DFT results

Within HSE06 hybrid DFT, WV2O6 in C2 (spins alternating (110) planes) is found to have a magnetic moment of 0.00 μ_B/atom.